Calculated properties

RPBE//r²SCAN+rVV10 run on bare TiSi2 (C54) (001), reaction Ru(PhEt)(Et-chd) → C16H21Ru* + H* (by C-H scission, with further changes of bonds; Ru(PhEt)(Et-chd) = (1-ethyl-1,4-cyclohexadiene)(ethylbenzene)ruthenium), 1.57 nm² cell (remark: r2SCAN+rVV10 missed its lab check on barriers; a lower path may exist; crowded by its periodic images; other bonds change too; the slab has a lower form) finished: E_TS − E(separated reactants) = 0.00 eV
transition-state theory on optB88-vdW//r²SCAN+rVV10 run on a-SiO2 with a surface OH coverage of 4.1 per nm², reaction [C6H6O3P]* + Ru(tmm)(CO)3 → [C6H6O3P]Ru(tmm)(CO)2* + CO (Ru(tmm)(CO)3 = tricarbonyl(trimethylenemethane)ruthenium) at a full inhibitor layer of phenylphosphonic acid (bound by PhPO3H2 + OH* → PC6H6O3* + H2O; 3.4 per nm²), less one molecule per cell,, 1.45 nm² cell, gas at 10 Pa (remark: not checked against measurements; an unconfirmed saddle; one patch of a glass that a learned potential made; the slab has a lower form; with estimated vibrations) finished: Arrhenius activation energy of the reaction from the adsorbed state at 250 °C = 1.62 eV, base-10 logarithm of the unimolecular rate constant from the adsorbed state in s⁻¹ at 250 °C = -2.4, log10(k_rev/s⁻¹) at 250 °C = 9.0, log10 of the reaction probability per impingement at T = 250 °C = -11.0
r²SCAN+rVV10 run on bare Ru(0001) slab, reaction Hf(NMe2)4 → C8H23HfN4* + H* (by C-H scission; Hf(NMe2)4 = tetrakis(dimethylamido)hafnium) at a full inhibitor layer of butyl(dimethylamino)dimethylsilane (bound by SiMe2(nBu)(NMe2) → SiC8H20N* + ½ H2; 1.9 per nm²), less one molecule per cell,, 1.57 nm² cell (remark: an unconfirmed saddle; the inhibitors move aside, over an unknown barrier) finished: atoms-in-molecules (AIM) charge of the reacting Ru atom at the transition state = 0.04 e, atoms-in-molecules (AIM) charge of the reacting C atom at the transition state = 0.22 e, atoms-in-molecules (AIM) charge of the reacting H atom at the transition state = -0.04 e
r²SCAN+rVV10 run on amorphous TiO2 with 4.1 OH·nm⁻² following the surface reaction O-H* + Mo(cht)(CO)3 → O-Mo(CO)3(cht·H)*, reaction Mo(CO)3(cht·H)* + H2 → MoH(CO)3(cht·H)* + H* (with that H on an atom that held the fragment), 1.46 nm² cell (remark: one patch of a glass that a learned potential made) finished: bond distance of the new H-O bond in the final state = 0.98 Å, bond distance of the new Mo-H bond in the final state = 1.82 Å
transition-state theory on rev-vdW-DF2//r²SCAN+rVV10 run on bare W(110), MoCl5 adsorbed on a full inhibitor layer of octylphosphonic acid (bound by OctPO3H2 → PC8H18O3* + ½ H2; 5.4 per nm²), less one molecule per cell,, 1.48 nm² cell, gas at 10 Pa (remark: not checked against measurements; the adsorbed precursor is ionized, so this holds only at about one per cell; the reference layer relaxed to a lower form; with estimated vibrations) finished: log10(equilibrium coverage) of the molecularly adsorbed species at 400 °C, as a fraction of sites and with reactions neglected = -3.8
transition-state theory on r²SCAN+rVV10 run on clean TiN(100), reaction Ru(tmm)(CO)3 → Ru(tmm)(CO)2* + CO* (Ru(tmm)(CO)3 = tricarbonyl(trimethylenemethane)ruthenium) at a full inhibitor layer of methanesulfonic acid (bound by MeSO3H → CH3SO3* + ½ H2; 5.6 per nm²), less one molecule per cell,, 1.78 nm² cell, gas at 10 Pa (remark: not checked against measurements; its electronic state is in doubt; with estimated vibrations) finished: Arrhenius activation energy of the reaction from the adsorbed state at 250 °C = 1.82 eV, log10 of the forward prefactor in s⁻¹ at 250 °C, with the adsorbed state as the initial state = 11.3, base-10 logarithm of the unimolecular rate constant from the adsorbed state in s⁻¹ at 250 °C = -6.2, log10(k_rev/s⁻¹) at 250 °C = 2.3, log10 of the site-normalized forward reaction rate in s⁻¹ at 250 °C, treating the reaction as irreversible = -12.8
transition-state theory on optB88-vdW//r²SCAN+rVV10 run on bare Mo(110) slab, reaction CH3S* → CH3* + S* at a full inhibitor layer of methanethiol (bound by MeSH → CH3S* + ½ H2; 7.8 per nm²), 1.54 nm² cell (remark: r2SCAN+rVV10 missed its lab check on layers' densities and losses; the product can fall back, so it assumes a further step that takes 1 s; the products may lie far above their lowest places; with estimated vibrations) finished: base-10 logarithm of the per-site net rate in s⁻¹ at 150 °C, assuming no competing reactions = 2.7, base-10 logarithm of the per-site net rate in s⁻¹ at 250 °C, assuming no competing reactions = 2.1, base-10 logarithm of the per-site net rate in s⁻¹ at 350 °C, assuming no competing reactions = 1.7
r²SCAN+rVV10 run on a-HfO2 with a surface OH coverage of 6.7 per nm², reaction Hf(NO3)4 → Hf(NO3)3* + NO3* at a full inhibitor layer of aniline (bound by aniline + OH* → C6H6N* + H2O; 4.2 per nm²), 1.19 nm² cell (remark: not checked against measurements; a higher saddle may lie on the way; from a constrained structure, not a true saddle; one patch of a glass that a learned potential made) finished: E_TS − E(separated reactants) = 1.85 eV, shift of the transition-state energy by the inhibitor, inhibited less uninhibited surface, each at its best site = 4.13 eV
transition-state theory on optB88-vdW//r²SCAN+rVV10 run on Ge(100)-(2×1) with two H per dimer, one on each dimer atom, B2H6 adsorbed, 1.28 nm² cell, gas at 10 Pa (remark: not checked against measurements) finished: log10(equilibrium coverage) of the molecularly adsorbed species at 250 °C, as a fraction of sites and with reactions neglected = -8.1
optB88-vdW//r²SCAN+rVV10 run on amorphous Si3N4 film surface with NH2 and NH site densities of 4.3 and 4.3 nm⁻², respectively, MoCl5 adsorbed on a full inhibitor layer of phenol (bound by phenol → C6H5O* + H*; 1.7 per nm²), less one molecule per cell,, 1.16 nm² cell (remark: not checked against measurements; its electronic state is in doubt; one patch of a glass that a learned potential made; the slab has a lower form) finished: non-dissociative adsorption energy (negative if bound) = -1.70 eV
transition-state theory on r²SCAN+rVV10 run on Si(100)(2×1) saturated with one NH2/H pair per dimer (all NH2 on one side of the row), MoCl5 adsorbed on a full inhibitor layer of butanethiol (bound by BuSH + NH2* → C4H9S* + NH3; 3.4 per nm²), 1.18 nm² cell, gas at 10 Pa (remark: not checked against measurements; with estimated vibrations) finished: log10(equilibrium coverage) of the molecularly adsorbed species at 400 °C, as a fraction of sites and with reactions neglected = -8.6
r²SCAN+rVV10 run on cobalt (0001) with 100% of its fcc hollows filled by adsorbed H, tricarbonyl(trimethylenemethane)ruthenium adsorbed, 0.84 nm² cell finished: minimum adsorbate–surface H–H distance = 2.35 Å, q_Bader of the adsorbed molecule = -0.03 e
r²SCAN+rVV10 run on bare Cu(111) slab, (cyclopentadienyl)trimethoxohafnium adsorbed on a full inhibitor layer of acetylacetone (enol) (bound by Hacac → C5H7O2* + ½ H2; 2.7 per nm²), 1.48 nm² cell (remark: the inhibitors move aside, over an unknown barrier) finished: shortest distance from the molecule's C to the surface's Cu = 2.87 Å, vertical distance of the precursor's Hf above the undisturbed layer's highest heavy atom = 1.6 Å, q_Bader of the adsorbed molecule = -0.03 e
transition-state theory on ωB97M-V//r²SCAN+rVV10 run on amorphous Al2O3 with 7.2 OH per nm², carrying the product of O-H* + MoCp2H2 → O-MoH2(C5H5)* + CpH, H2 adsorbed, 1.11 nm² cell, gas at 10 Pa (remark: not checked against measurements; one patch of a glass that a learned potential made; the slab has a lower form) finished: log10(equilibrium coverage) of the molecularly adsorbed species at 250 °C, as a fraction of sites and with reactions neglected = -7.3
rev-vdW-DF2//r²SCAN+rVV10 run on hydroxylated wurtzite ZnO(0001), with 5.6 bridging OH per nm², bis(ethylcyclopentadienyl)ruthenium adsorbed on a full inhibitor layer of butanethiol (bound by BuSH + OH* → C4H9S* + H2O; 5.5 per nm²), less one molecule per cell,, 1.44 nm² cell (remark: not checked against measurements; the polar slab has an unscreened field) finished: non-dissociative adsorption energy (negative if bound) = -0.51 eV
transition-state theory on HSE06-D3(BJ)//r²SCAN+rVV10 run on amorphous MoO3 with 4.1 OH per nm² (a model of molybdenum's native oxide), carrying the product of Ru(dmbd)(CO)3 → Ru(dmbd)(CO)2* + CO, reaction Ru(dmbd)(CO)2* + H2 → Ru(dmbd)(CO)2(H2) (which leaves the surface), 1.46 nm² cell, gas at 10 Pa (remark: not checked against measurements; a lower path may exist; a spin crossing wasn't calculated; no saddle was found; one patch of a glass that a learned potential made; the precursor's own reaction is doubtful) finished: log10 of the reaction probability per impingement at T = 250 °C = -8.2
r²SCAN+rVV10 run on amorphous WO3 with 4.1 OH per nm² (a model of tungsten's native oxide), carrying the product of Mo(C6H6)2 → Mo(C6H6)* + C6H6, H2 adsorbed, 1.46 nm² cell (remark: one patch of a glass that a learned potential made; the precursor's own reaction is doubtful) finished: Δμ per cell on adsorption (positive for positive end outward) = -0.01 e Å, zero-point correction to the adsorption energy, ΔE_ZPE = 0.06 eV, ΔS_ads (harmonic, 250 °C, 1 bar) = -80 J/(mol K)
rev-vdW-DF2//r²SCAN+rVV10 run on bare cubic TaN(100), distorted, reaction HfCpCl3 → C5H4Cl3Hf* + H* (by C-H scission, on the surface's metal atoms; HfCpCl3 = trichloro(cyclopentadienyl)hafnium), 1.54 nm² cell (remark: r2SCAN+rVV10 missed its lab check on barriers; a structure isn't fully relaxed; its electronic state is in doubt; the ideal slab's distortion is peculiar to this cell) finished: E_TS − E(separated reactants) = -2.01 eV
optB88-vdW//r²SCAN+rVV10 run on wurtzite CoO(0001) with 5.7 bridging OH per nm² (a model of cobalt's native oxide), reaction C4H12NOSi* + H* → C4H13NOSi at a full inhibitor layer of bis(dimethylamino)dimethylsilane (bound by SiMe2(NMe2)2 + H* → SiC4H12N* + C2H7N; 2.8 per nm²), 1.40 nm² cell (remark: r2SCAN+rVV10 missed its lab check on layers' densities and losses; the saddle may be that of another motion; this method nearly closes the oxide's gap) finished: E_a = 1.34 eV
r²SCAN+rVV10 run on bare Pt(111) slab, reaction Ru(tmm)(CO)3 → Ru(tmm)(CO)2* + CO* (Ru(tmm)(CO)3 = tricarbonyl(trimethylenemethane)ruthenium) at a full inhibitor layer of 3-hexyne (bound by hexyne → C6H9* + ½ H2; 3.0 per nm²), 1.67 nm² cell (remark: not checked against measurements; a higher saddle may lie on the way; a surface atom is drawn up, over an unknown barrier; an unconfirmed saddle; the inhibitors move aside, over an unknown barrier) finished: E_TS − E(separated reactants) = 2.11 eV, transition-state energy relative to the adsorbed state = 2.76 eV, shift of the transition-state energy by the inhibitor, inhibited less uninhibited surface, each at its best site = 5.81 eV
transition-state theory on r²SCAN+rVV10 run on disordered RuO2 layer on Ru(0001), with 3.8 OH per nm² (a model of ruthenium's native oxide), tetrakis(ethylmethylamido)hafnium adsorbed, 1.57 nm² cell, gas at 10 Pa (remark: not checked against measurements; a lower, reacted state exists; includes a change of the surface's moments; includes a rearrangement of the surface; one patch of a glass that a learned potential made) finished: log10(equilibrium coverage) of the molecularly adsorbed species at 250 °C, as a fraction of sites and with reactions neglected = 0.0
transition-state theory on rev-vdW-DF2//r²SCAN+rVV10 run on bare Si-Co-Si-terminated CoSi2(111) surface, reaction MoO2Cl2 → MoO2Cl* + Cl* at a full inhibitor layer of (dimethylamino)trimethylsilane (bound by SiMe3(NMe2) → SiC5H14N* + H*; 2.7 per nm²), less one molecule per cell,, 1.10 nm² cell, gas at 10 Pa (remark: not checked against measurements; from a constrained structure, not a true saddle; with estimated vibrations) finished: base-10 logarithm of the unimolecular rate constant from the adsorbed state in s⁻¹ at 400 °C = 13.0, log10(k_rev/s⁻¹) at 400 °C = 9.8, log10 of the site-normalized forward reaction rate in s⁻¹ at 400 °C, treating the reaction as irreversible = 4.2
transition-state theory on rev-vdW-DF2//r²SCAN+rVV10 run on bare Rh(111) slab, bis(ethylcyclopentadienyl)ruthenium adsorbed on a full inhibitor layer of aniline (bound by aniline → C6H6N* + ½ H2; 3.0 per nm²), less one molecule per cell,, 0.99 nm² cell, gas at 10 Pa (remark: not checked against measurements; its electronic state is in doubt; r2SCAN+rVV10's magnetism here may be an artefact; with estimated vibrations) finished: log10(equilibrium coverage) of the molecularly adsorbed species at 250 °C, as a fraction of sites and with reactions neglected = -6.1
rev-vdW-DF2//r²SCAN+rVV10 run on bare Pnma-NiSi(010) (b < a, c), tricarbonyl(trimethylenemethane)ruthenium adsorbed on a full inhibitor layer of butanethiol (bound by BuSH → C4H9S* + H*; 4.4 per nm²), 1.13 nm² cell (remark: not checked against measurements; the slab has a lower form) finished: non-dissociative adsorption energy (negative if bound) = -0.49 eV
rev-vdW-DF2//r²SCAN+rVV10 run on bare β-Mo2N(001), reaction SiMe3(NMe2) → SiMe3* + NMe2* (SiMe3(NMe2) = (dimethylamino)trimethylsilane), 1.44 nm² cell (remark: not checked against measurements; its electronic state is in doubt; r2SCAN+rVV10's magnetism here may be an artefact; the path was followed in a higher electronic state; the slab has a lower form) finished: final-state energy with products adsorbed, relative to reactants at infinite separation = -1.26 eV
optB88-vdW//r²SCAN+rVV10 run on amorphous InGaZnO4 with 6.9 OH per nm², reaction Ru(dmbd)(CO)3 → RuC9H10O3* (in which its C bonds to the surface's O; Ru(dmbd)(CO)3 = tricarbonyl(2,3-dimethylbutadiene)ruthenium), 1.16 nm² cell (remark: r2SCAN+rVV10 missed its lab check on barriers; one patch of a glass that a learned potential made; the slab has a lower form) finished: transition-state energy relative to the adsorbed state = 0.96 eV, E_TS − E(separated reactants) = -0.06 eV
r²SCAN+rVV10 run on Si0.5Ge0.5(100), with OH on each dimer's Si and H on its Ge, on alternate sides of the row, full inhibitor layer of (dimethylamino)trimethylsilane (bound by SiMe3(NMe2) + H* → SiC3H9* + C2H7N), 1.22 nm² cell, 3.3 molecules per nm² finished: largest pinhole diameter after desorption of the least strongly bound molecule = 4.2 Å, vdW surface coverage fraction = 0.88, diameter of the largest gap in the layer = 1.4 Å, mean z_top of the molecules above the surface = 3.6 Å
transition-state theory on rev-vdW-DF2//r²SCAN+rVV10 (no better than guessing on published processes) run on bare Mo(110) versus aminated monoclinic HfO2(001), with 3.8 bridging NH2 and 3.8 bridging OH per nm², initial uptake of MoO2Cl2 with no inhibitor, precursor at 10 Pa (remark: this method missed its lab check on sticking probabilities; first steps on ideal surfaces, not a film's selectivity; the limits are for a further step that takes 1 s or no time; the slab has a lower form; this approach missed its lab check on selectivity; uptake on Mo(110) may be too high; uptake on nitrided HfO2 may be too high) finished: lower limit of log10 of the uptake rate on Mo(110) over that on nitrided HfO2 (400 °C) = 0.2, lower limit of log10 of the uptake rate on Mo(110) over that on nitrided HfO2 (550 °C) = 0.8, upper limit of log10 of the uptake rate on Mo(110) over that on nitrided HfO2 (400 °C) = 1.8, upper limit of log10 of the uptake rate on Mo(110) over that on nitrided HfO2 (550 °C) = 2.3